formula  space group  case  theory  remark  result
gas-phase ligand exchange Pt(CH3)2(cod) + Si2H6 → PtH(CH3)(cod) + CH3SiH2SiH3  -  cod: 1,5-cyclooctadiene  ωB97M-V//ωB97X-D3(BJ)  not checked against measurements; part of the path wasn't followed, so the barrier may be higher  transition-state enthalpy at 298 K (relative to the separated reactants, singlet path, step 2 of 2) 51.4 kJ/mol
an isolated pair of neutral Mn and Y atoms  -  lowest electronic state found, relative to the separate atoms  scalar-relativistic Hartree-Fock  not checked against measurements  interaction energy (1.2 Å apart) 48.23 eV; interaction energy (1.3 Å apart) 32.79 eV; interaction energy (1.4 Å apart) 23.16 eV; interaction energy (1.5 Å apart) 16.52 eV; interaction energy (1.6 Å apart) 12.15 eV; interaction energy (1.8 Å apart) 6.873 eV
substitutional Br on the S site in freestanding GaS monolayer  -  -  DFT-HSE06  such sites, shapes and spins missed their lab check  net spin moment (charge +1) 0.0 μB; distance from the Br atom to its nearest neighbour, Ga (charge +1) 2.61 Å; Bader charge of the Br atom (charge +1) -0.52 e; net spin moment (charge 0) 1 μB; distance from the Br atom to its nearest neighbour, Ga (charge 0) 2.51 Å; Bader charge of the Br atom (charge 0) -0.53 e
zinc-blende GaAs  F-43m  vacancy of As, charge 0, spin 1/2, about Cs symmetry, nucleus: As with 4 Ga at 2.45 to 2.49 Å, 2.49 Å from the atom with the most spin  PBEsol on HSE06 geometries  this charge is never the stable one  quadrupole coupling eQVzz/h of ⁷⁵As 25.2 MHz; net spin on the atom (in its Voronoi cell) 0.047 electrons
c-BP  -  point defect Mg(B), charge state -1, free-carrier scattering neglected, defect concentration 1 × 10²⁰ cm⁻³, T = 300 K, RTA  r2SCAN + T-matrix and Boltzmann transport  this method missed its lab check on dopants that give free carriers  phonon frequency (below which 50% of the heat is carried) 3.0 THz; phonon mean free path (below which 50% of the heat is carried) 710 nm
InGaZnO₄ (amorphous)  -  Zn atom (with a share of the trapped electrons; neighbours O at 2.01, 2.02, 2.20 and 2.35 Å; nearest metal Zn at 2.38 Å; 4.31 Å from the defect) at interstitial H (charge -1; as a hydroxyl; nearest metals Zn at 2.5 Å, Ga at 2.7 Å, Zn at 2.7 Å, In at 2.8 Å and Zn at 2.8 Å)  DFT-r2SCAN  a learned potential made the glass; metals trap two of the electrons, and in HSE06 such forms are almost never as stable as charge +1; includes a lasting rearrangement of the glass  gain of s electrons in the atom's sphere (relative to the same atom without the defect) 0.07
H-terminated Si(100)-(2×1) (one H per dimer atom)  -  C atom (in C3H7Cl2Si; bonded to 2 H, C and Si) of the adsorbed product of the step Si-H* + Si(nPr)Cl3 → Si-Si(nPr)Cl2* + HCl, adsorption density 0.85 nm⁻²  r2SCAN ΔSCF on r2SCAN+rVV10 geometries  not checked against measurements; the product may have lower forms  core-level C 1s binding-energy shift (relative to C bonded to 2 H, C and Si in gaseous Si(nPr)Cl3) -1.61 eV; initial-state part of the C 1s shift (relative to C bonded to 2 H, C and Si in gaseous Si(nPr)Cl3) -0.18 eV; final-state (screening) part of the C 1s shift (relative to C bonded to 2 H, C and Si in gaseous Si(nPr)Cl3) -1.43 eV
an isolated pair of neutral He and V atoms  -  lowest electronic state found, head-on collision, by centre-of-mass energy  scalar-relativistic PBE0  not checked against measurements  distance of closest approach (at 1 eV) 1.521 Å; distance of closest approach (at 3 eV) 1.299 Å; distance of closest approach (at 10 eV) 1.051 Å; distance of closest approach (at 30 eV) 0.805 Å; distance of closest approach (at 100 eV) 0.545 Å; distance of closest approach (at 300 eV) 0.3661 Å
monoclinic ordered Hf₀.₅Zr₀.₅O₂  Pc, monoclinic  C(O)-Hᵢ complex, polar orthorhombic phase, Hf and Zr in alternate (001) planes, charge 0, spin 1/2, on the O site with 2 Hf and 1 Zr at a mean 2.11 Å, about C1 symmetry, nucleus: Hf with 6 O at 2.05 to 2.23 Å, 1 C at 2.29 Å and 1 H at 2.48 Å, 2.29 Å from the atom with the most spin  r2SCAN on HSE06 geometries  this charge is never the stable one  net spin on the atom (in its Voronoi cell) 0.061 electrons
clean NiSi(010) (Pnma setting, b the shortest axis)  -  Cl atom (bonded to Al, and to Si of the surface) of intact adsorbed AlMe2Cl, adsorption density 0.89 nm⁻²  RPBE ΔSCF on r2SCAN+rVV10 geometries  its lab check passed, but had no case like this; the thin slab distorts; the surface is metastable, as it has a lower form; at best metastable, as a reacted form is lower  core-level Cl 2p3/2 binding energy (from the Fermi level, calibrated to one measured line) 199.38 eV
elementary step CC(CF₃)O* + * → CF₃CO* + C* on Rh(111)  -  -  optB88-vdW//rev-vdW-DF2  the same calculation in rev-vdW-DF2 missed its lab check  activation barrier from the adsorbed reactant 0.71 eV
the reaction CH3C(C)C(C)CH2* → CH2C(C)C(C)CH2* + H* on Ru(0001)  -  -  rev-vdW-DF2  -  C-H distance in the transition state (breaking bond) 1.45 Å; magnitude of the transition state's imaginary frequency (rigid slab) 680 cm-1; net Bader charge on the adsorbate in the transition state -1.08 e; zero-point correction to the forward barrier -0.16 eV
polar Pca2₁ HfO₂ containing Al on 6.25% of cation sites together with compensating O-site vacancies on 1.56% of O sites  -  (111) film, -1% biaxial strain, one Hf₃₀Al₂O₆₃ SQS  DFT (LDA)  not checked against measurements  mean static permittivity (at fixed strain) 23.0; static permittivity normal to the film (at fixed strain) 24.9; mean optical permittivity 5.06; static permittivity along the long axis a (at fixed strain) 18.9; static permittivity along b (at fixed strain) 23.2; static permittivity along the polar axis c (at fixed strain) 26.9
an isolated pair of neutral Pd and Xe atoms  -  lowest electronic state found, relative to the separate atoms  scalar-relativistic r2SCAN  not checked against measurements  interaction energy (0.8 Å apart) 692.7 eV; interaction energy (0.9 Å apart) 442.1 eV; interaction energy (1 Å apart) 280.7 eV; interaction energy (1.1 Å apart) 177.6 eV; interaction energy (1.2 Å apart) 112.8 eV; interaction energy (1.3 Å apart) 72.02 eV
SiCl(CH₃)₃ on Ir(111)  -  -  rev-vdW-DF2  this method missed its lab check on binding energies  harmonic free energy of adsorption at 10 Pa (200 °C) 0.56 eV; harmonic free energy of adsorption at 10 Pa (300 °C) 0.80 eV; harmonic free energy of adsorption at 10 Pa (400 °C) 1.03 eV
amorphous Al₂O₃ with 7.2×10¹⁴ OH/cm²  -  reaction WF6 → WF5* + F*, simulation cell cross-section 1.11 nm²  rev-vdW-DF2//r2SCAN+rVV10  r2SCAN+rVV10 missed its lab check on barriers; a higher saddle may lie on the way; includes a surface proton's move; one patch of a glass that a learned potential made; other bonds change too; the saddle may be that of another motion; the slab has a lower form  activation barrier (from the adsorbed state) 0.32 eV
CH₃CH(CH₃)NH₂ adsorbate on CoSi₂(111), Si-terminated  -  -  r2SCAN+rVV10//rev-vdW-DF2  the same calculation in rev-vdW-DF2 missed its lab check on binding energies  harmonic free energy of adsorption at 10 Pa (200 °C) -0.17 eV; harmonic free energy of adsorption at 10 Pa (300 °C) 0.09 eV; harmonic free energy of adsorption at 10 Pa (400 °C) 0.34 eV
amorphous SiO2 of low density  -  one Cl2 molecule, at one cell's bottleneck, in a ring of 8 Si and 8 O atoms, centred 2.86 Å from the nearest atom of the undisturbed glass, closest contact Cl to O 2.93 Å  r2SCAN+rVV10  the glass is a bond-switching model  length of the hop over the barrier 2.5 Å; largest net move of an atom of the glass in the hop over the barrier 0.2 Å; barrier of that single hop from its shallower side (at coarser settings) 0.06 eV; barrier of that single hop from its deeper side (at coarser settings) 0.33 eV
gaseous RhCp(C2Me2)(CO)  -  name: (2-butyne)(carbonyl)(cyclopentadienyl)rhodium  ωB97M-V//ωB97X-D3(BJ)  -  Rh 4d share of the extra electron's orbital in the rearranged anion 59 %; C 2p share of the extra electron's orbital in the rearranged anion 33 %; root-mean-square radius of the extra electron's orbital in the rearranged anion 1.8 Å
Si₂₈B₆P₄O₇₅ model of BPSG with three B and two P for every 14 Si  -  reaction P-O + NH3 → P-NH2 + H-O of one molecule with one P-O bond, one site selected for low TS energy, d(P–O) = 1.56 Å, ∠P–O–B = 110°, attacked P with 4 O neighbors, leaving O with 1 B and 1 P  r2SCAN+rVV10  barely checked against measurements; the glass is a bond-switching model; other bonds change too; probably about 0.2 eV too low, to judge by coupled cluster on molecules; the highest of 2 saddles  activation barrier (from the molecule's lowest state beside the bond) 1.24 eV
isolated neutral Be–Cs diatomic system  -  lowest state found, referenced to the free atoms  scalar-relativistic CCSD(T)  not checked against measurements  interaction energy (2.6 Å apart) 0.840 eV; interaction energy (2.8 Å apart) 0.548 eV; interaction energy (3 Å apart) 0.340 eV; interaction energy (3.25 Å apart) 0.105 eV
gas-phase ion-pair dissociation e⁻ + SbClBr → SbCl⁺ + Br⁻ + e⁻  -  -  PBE0-D3(BJ)//ωB97X-D3(BJ)  not checked against measurements  thermochemical threshold energy at 0 K 7.91 eV
third intermediate in the aqueous cleavage of the Si-O bond of SiF3-OGe(OH)3 (a cluster model of SiGe's oxide) by F⁻  -  3 further explicit waters, etchant at 1 mol/L, associative path; at this point: adduct  ωB97M-V/SMD//B3LYP-D4  -  Si-O Wiberg bond order (bond to the leaving group) 0.34; intrinsic atomic orbital charge on the central Si 1.98 e; intrinsic atomic orbital charge on the leaving O -0.80 e
Pca2₁ Hf₀.₅Zr₀.₅O₂ with Sc on 12.5% and Ta on 12.5% of the cation sites  -  at zero stress, one Hf₁₂Zr₁₂Sc₄Ta₄O₆₄ SQS realization, spatially uniform switching, roles of polar and spacer layers exchanged  DFT-PBEsol  the same calculation in r2SCAN+rVV10 missed its lab check; another path to the same state is lower; real films switch at far lower fields  intrinsic coercive field from the path's steepest slope (forward) 13.5 MV/cm; intrinsic coercive field from the path's steepest slope (backward) 14.1 MV/cm
SiO2 on the polar faces of 4H-SiC  -  Si atom (bonded to 4 O at 1.57 to 1.76 Å; 2.6 Å from the defect's centre; 5.4 Å into the amorphous SiO2 from the interface at the C face (000-1) of 4H-SiC) at an O vacancy (charge +2; 3.8 Å into the amorphous SiO2 from the interface at the C face (000-1) of 4H-SiC) in a stack  r2SCAN ΔSCF on HSE06 geometries  atoms' shifts narrowly missed their lab check; one small model of the interface; atoms move off their sites; the frozen core made Si's shifts 12% too large in test molecules; includes this model's interface dipole  core-level Si 2p binding-energy shift (relative to the mean line inside the 4H-SiC without the defect) 4.76 eV
cubic Cu  Fm3̄m, cubic  Cl interstitial at the 60° 1/2⟨110⟩ dislocation, b = 1/2⟨110⟩, ξ ∥ ⟨110⟩, (111) glide plane, defect repeated periodically every 7.6 Å along the line  DFT-PBEsol  -  distance from Cl to its nearest atom (in the bulk) 2.1 Å; Löwdin charge of Cl (in the bulk) -0.30 e
freestanding HfO₂ membrane with (111) faces and 2 cation layers, derived from the polar oIII polymorph (Pca2_1)  -  polar along c, both faces bare  one-shot HSE06 on r2SCAN+rVV10 orbitals and geometries  not checked against measurements; the k-mesh can miss a band edge  ionisation energy (polarization's positive face) 7.20 eV; ionisation energy (polarization's negative face) 8.02 eV; electron affinity (polarization's positive face) 1.75 eV; electron affinity (polarization's negative face) 2.58 eV; calculated band gap (counting any surface states) 5.45 eV
interstitial H in amorphous In-Zn oxide (In:Zn = 1:1)  -  Fermi level at the conduction band minimum, against ½H2  HSE06 (relaxed in HSE06)  a learned potential made the glass; not checked against measurements; some of its traps are shallow in r2SCAN, and may ionise in a larger cell  standard deviation over sites of the formation energy (charge -1) 0.54 eV; standard deviation over sites of the formation energy (charge -1, counting only the hydride at -1) 0.35 eV
gaseous RuF2(OH)  -  name: difluoro(hydroxo)ruthenium  PBE0-D3(BJ)//ωB97X-D3(BJ)  -  electronic energy of the doublet relative to the quartet 0.28 eV
the reaction Al(CH3)2Cl2* → Al(CH3)2Cl* + Cl* on Al-terminated Al3Ta(110)  -  -  harmonic transition-state theory on rev-vdW-DF2  this method missed its lab check on barriers; an earlier saddle may be higher  log10 of the forward rate constant in s⁻¹ (200 °C) 6.8; log10 of the forward rate constant in s⁻¹ (300 °C) 7.9; log10 of the forward rate constant in s⁻¹ (400 °C) 8.7; log10 of the backward rate constant in s⁻¹ (300 °C, per site at unit coverages) 6.7
gas-phase ion-pair formation e⁻ + Cu(acac)(PH3) → Cu(PH3)⁺ + acac⁻ + e⁻  -  acac: acetylacetonato  PBE0-D3(BJ)//ωB97X-D3(BJ)  not checked against measurements  thermochemical threshold energy at 0 K 7.36 eV
AlN  P6₃mc, hexagonal  ordered alloy formed by replacing 1 out of every 6 Al atoms with B, hexagonal wurtzite, P31m-symmetric Al₅BN₆ cell with no net charge, stretched along [0001], free of lateral and shear stress  DFT-r2SCAN  past the peak, where the crystal may have given way  volume change (at 9.1% tensile strain) 6.3 %